First-principles data

We ran DFT-r2SCAN on VZrB₂ (#38) and found that its elastic constant C44 is 162 GPa, its elastic constant C55 is 172 GPa and its elastic constant C66 is 193 GPa.